{"compound": "Sn3SiGeC3", "space_group": "R3m, no. 160", "system": "(11-20) slab, 3.6 Å thick film", "method": "GGA-PBE", "conduction band minimum below the vacuum level [eV]": 4.28}
{"compound": "ordered GaAs0.6Sb0.4", "space_group": "Cm, no. 8", "system": "(010) slab, 8.4 Å thick film", "method": "PBE+D3(BJ)", "conduction band minimum below the vacuum level [eV]": 3.73}
{"compound": "La2YLuO6", "space_group": "P3m1, no. 156", "system": "(11-20) slab, 7.5 Å thick film", "method": "GGA-PBEsol", "conduction band minimum below the vacuum level [eV]": 1.33}
{"compound": "SnSi2Ge3", "space_group": "P3m1, no. 156", "system": "(11-20) slab, film thickness: 4.1 Å, termination: H", "method": "GGA-PBE", "conduction band minimum below the vacuum level [eV]": 3.10}
{"compound": "indium monotelluride", "space_group": "C2/m, no. 12", "system": "(110) slab, 12.4 Å thick film", "method": "GGA-PBEsol", "conduction band minimum below the vacuum level [eV]": 4.96}
{"compound": "YSeH", "space_group": "P-6m2, no. 187", "system": "(11-20) slab, 9.5 Å thick film", "method": "LAK", "conduction band minimum below the vacuum level [eV]": 2.97}
{"compound": "CuPt-ordered In0.5Al0.5P", "space_group": "R3m, no. 160", "system": "(11-20) slab, 8.1 Å thick film", "method": "HSE06@PBE", "conduction band minimum below the vacuum level [eV]": 3.77}
{"compound": "zinc-blende indium bismuthide", "system": "(110) slab, 4.8 Å thick film", "method": "RPBE", "conduction band minimum below the vacuum level [eV]": 3.53}
{"compound": "ordered Mg0.5Zn0.5O", "space_group": "R3m, no. 160", "system": "(11-20) slab, 6.4 Å thick film", "method": "DFT-LDA", "conduction band minimum below the vacuum level [eV]": 3.84}
{"compound": "ilmenite-type NaNbO3", "space_group": "R-3", "system": "(10-11) surface, 13.4 Å film", "method": "GGA-PBE", "conduction band minimum below the vacuum level [eV]": 2.65}
{"compound": "Ga8Se5Te2S", "system": "sheet", "method": "PBEsol+D3(BJ)", "conduction band minimum below the vacuum level [eV]": 3.76}
{"compound": "Zn3SSe2", "space_group": "Cmc21, no. 36", "system": "(100) slab, 17.6 Å thick film", "method": "r2SCAN meta-GGA", "conduction band minimum below the vacuum level [eV]": 3.63}
{"compound": "aluminum tantalate", "space_group": "Pbcn, no. 60", "system": "(010) slab, 17.1 Å thick film", "method": "GGA-PBEsol", "conduction band minimum below the vacuum level [eV]": 3.83}
{"compound": "InGa2PAs2", "space_group": "Imm2, no. 44", "system": "(100) slab, 6.1 Å thick film", "method": "HSE06@PBE", "conduction band minimum below the vacuum level [eV]": 4.47}
{"compound": "wurtzite AlN", "space_group": "P63mc", "system": "(10-10) surface, 8.1 Å film", "method": "HSE06@PBE", "conduction band minimum below the vacuum level [eV]": 2.67, "experiment": "AlN (wurtzite, P63mc): electron affinity 1.9 eV (298 K)"}
{"compound": "ordered Ga0.5Al0.5As", "space_group": "Pmc21, no. 26", "system": "(010) slab, 20.8 Å thick film", "method": "GGA-PBE", "conduction band minimum below the vacuum level [eV]": 3.70}
{"compound": "SrCd2Sb2", "system": "(11-20) film, about 9 Å thick, with phosphorus in place of the outermost antimony", "method": "HSE06 hybrid DFT", "conduction band minimum below the vacuum level [eV]": 2.80}
{"compound": "Hg4ZnSeTe4", "space_group": "R3m, no. 160", "system": "(11-20) slab, 6.7 Å thick film", "method": "r2SCAN meta-GGA", "conduction band minimum below the vacuum level [eV]": 4.07}
{"compound": "Ge3H", "system": "sheet, with Br for the outermost H", "method": "HSE06 hybrid DFT", "conduction band minimum below the vacuum level [eV]": 4.90}
{"compound": "Ga3AsSb2", "space_group": "P3m1, no. 156", "system": "(11-20) slab, 4.3 Å thick film", "method": "GGA-PBEsol", "conduction band minimum below the vacuum level [eV]": 3.72}
{"compound": "Mg3NiC4", "space_group": "Immm", "system": "(010) surface, 8.6 Å film", "method": "GGA-PBE", "conduction band minimum below the vacuum level [eV]": 3.73}
{"compound": "In2GaAlP4", "space_group": "P3m1", "system": "(11-20) surface, 10.1 Å film", "method": "GGA-PBE", "conduction band minimum below the vacuum level [eV]": 3.87}
{"compound": "ordered Cd0.5Hg0.5Te", "space_group": "R3m, no. 160", "system": "(11-20) slab, 4.6 Å thick film", "method": "WC", "conduction band minimum below the vacuum level [eV]": 3.31}
{"compound": "Ga4PAsSb2", "space_group": "Cm", "system": "(010) surface, 4.1 Å film", "method": "rSCAN", "conduction band minimum below the vacuum level [eV]": 3.78}
{"compound": "sapphire (alumina)", "system": "(0001) slab, 8.7 Å thick film", "method": "r2SCAN meta-GGA", "conduction band minimum below the vacuum level [eV]": 1.40, "experiment": "Al2O3 (amorphous): electron affinity 3 eV"}
{"compound": "BiSbSe3", "space_group": "Cm, no. 8", "system": "sheet, thickness 1 layer", "method": "PBE+D3(BJ)", "remark": "doubtful", "conduction band minimum below the vacuum level [eV]": 4.90}
{"compound": "SnGeO4", "space_group": "P21/c", "system": "(010) surface, 9.8 Å film", "method": "HSE06@PBE", "conduction band minimum below the vacuum level [eV]": 6.22}
{"compound": "ordered NaCl0.6Br0.4", "space_group": "C2/m, no. 12", "system": "(100) slab, 9.1 Å thick film", "method": "GGA-PBEsol", "conduction band minimum below the vacuum level [eV]": 2.04}
{"compound": "Bi2Sb2SeSTe4", "system": "sheet", "method": "LAK", "remark": "doubtful", "conduction band minimum below the vacuum level [eV]": 5.00}
{"compound": "cotunnite-type barium hydride", "system": "(100) slab, 16.6 Å thick film", "method": "WC", "conduction band minimum below the vacuum level [eV]": 2.11}
{"compound": "SiGe5C6", "space_group": "P31m, no. 157", "system": "(10-10) slab, 4.8 Å thick film", "method": "rVV10", "conduction band minimum below the vacuum level [eV]": 4.77}
{"compound": "anatase-type zirconia", "system": "(110) slab, 8.5 Å thick film", "method": "revPBE", "conduction band minimum below the vacuum level [eV]": 2.79, "experiment": "ZrO2 (phase not stated): electron affinity 2.5 eV"}